compound & space group & method & result \\
\hline
zirconium chromium silicide (ZrCrSi$_{2}$) & Immm, orthorhombic & r2SCAN & calculated band gap 0.00 eV \\
magnesium gold arsenide (Mg$_{6}$Au$_{5}$As) & Immm, orthorhombic & r2SCAN & states at the Fermi level per eV per atom of its element (Au 5d) 0.047; states at the Fermi level per eV per atom of its element (As 4s) 0.037; states at the Fermi level per eV per atom of its element (As 4p) 0.40 \\
strontium silver germanide (Sr$_{8}$Ag$_{2}$Ge) & Cm, monoclinic & r2SCAN & calculated band gap 0.00 eV \\
AuAsSe & P2$_{1}$/c, monoclinic & r²SCAN+rVV10 & calculated least direct gap 0.65 eV; calculated band gap with spin-orbit coupling 0.14 eV \\
Pb$_{3}$Te$_{2}$I$_{2}$ & C2/m, monoclinic & r²SCAN+rVV10 & field gradient Vzz (Te) -7.73 ×10²¹ V/m²; field gradient's asymmetry (Te) 0.13; field gradient Vzz (I) 12.1 ×10²¹ V/m²; field gradient's asymmetry (I) 0.29; quadrupole coupling size (I) 202 MHz; highest NQR line (I) 59.6 MHz \\
CsGeICl2 & Cm & r²SCAN+rVV10 shifted to the HSE06 gap & refractive index at long wavelengths 2.32; electronic permittivity 5.39; refractive index at 589 nm 2.77; birefringence at long wavelengths 0.948; birefringence at 589 nm 1.780; onset of direct absorption at 1 per μm 1.42 eV \\
calcium manganese oxide (Ca$_{3}$Mn$_{2}$O$_{8}$) & R-3m, rhombohedral & r²SCAN+U & electron mass (in the ab plane) 2.3 m_e; electron mass (along c) 18 m_e \\
barium magnesium germanide (BaMg$_{4}$Ge$_{2}$) & P4$_{2}$/mnm, tetragonal & r2SCAN & field gradient Vzz (Ba) 2.88 ×10²¹ V/m²; field gradient's asymmetry (Ba) 0.92; quadrupole coupling size (Ba) 16.5 MHz; highest NQR line (Ba) 9.31 MHz; field gradient Vzz (Mg) 0.73 ×10²¹ V/m²; field gradient's asymmetry (Mg) 0.46 \\
Y$_{6}$Sb$_{2}$AsSe$_{3}$ & C2/m, monoclinic & r²SCAN+rVV10 & colour CIELAB (L*) 57; colour CIELAB (a*) -3; colour CIELAB (b*) -8; colour CIELAB (C*) 9 \\
intermetallic LaCu$_{2}$Zn$_{2}$ & I4/mmm, tetragonal & r2SCAN & formation energy -0.24 eV per atom \\
intermetallic MgPd$_{4}$Ag & Cmmm, orthorhombic & r2SCAN & absorption of a small sphere in water (400 to 700 nm) 22 μm²/μm³; absorption of a small sphere in water (700 to 1350 nm) 5.0 μm²/μm³ \\
Ni8Al2As & Immm & r2SCAN & width of hyperbolic range 0.00 eV; mean interband ε2 from 800 to 2500 nm 43 \\
NiGa2Al6 & Immm & r2SCAN & formation energy -0.18 eV per atom \\
intermetallic Sc$_{2}$ZrAl$_{5}$ & I4/mmm, tetragonal & r2SCAN & mean Bader basin volume (Sc) 12.6 Å³; mean Bader basin volume (Zr) 16.8 Å³; mean Bader basin volume (Al) 20.6 Å³ \\
intermetallic SrTaIr$_{2}$Al & I-4m2, tetragonal & r2SCAN & volume 20.1 Å³ per atom \\
Mg$_{4}$Ir$_{2}$GeSi & P-6m2, hexagonal & r2SCAN & absorption of a small sphere in water (400 to 700 nm) 17 μm²/μm³; absorption of a small sphere in water (700 to 1350 nm) 4.7 μm²/μm³ \\